Computed values

1. a free-standing (010) film of 4 cation layers cut from polar orthorhombic (Pca21) ZrO2, polar axis c, bare: r2SCAN+rVV10 (remark: not checked against measurements; the k-mesh can miss a band edge) electron affinity E_vac − EC (bulk EC, avg. of both faces) 3.25 eV
2. freestanding HfO2 membrane with (111) faces and 5 cation layers, derived from the polar oIII polymorph (Pca2_1), polar axis [001], H2O-covered surfaces (4 H2O/45 Å² each): one-shot HSE06 on r2SCAN+rVV10 orbitals and geometries (remark: not checked against measurements; some molecules are loosely bound and turn easily; sensitive to the arrangement of H; the k-mesh can miss a band edge) electron affinity χ of the positively poled surface, referenced to the bulk conduction band minimum -0.49 eV, bulk-based EA of the negatively polarized surface 1.27 eV
3. vacuum-separated Hf0.5Zr0.5O2 (110) slab containing 6 cation planes and constructed from the tetragonal structure (space group P42/nmc), 3.6 x 3.6 x 5.2 Å reference cell for hkl, interleaved Hf and Zr planes, top and bottom surfaces each with 2 HCl adsorbed per 26 Å² cell: one-shot HSE06 on r2SCAN+rVV10 orbitals and geometries (remark: not checked against measurements; it may have no barrier to the lower form; sensitive to the arrangement of H; only metastable; the k-mesh can miss a band edge) electron affinity E_vac − EC (bulk EC, avg. of both faces) 3.55 eV